- LuGaAl₂O₆ (space group No. 146): DFT (PBE) average electron effective mass 0.36 m₀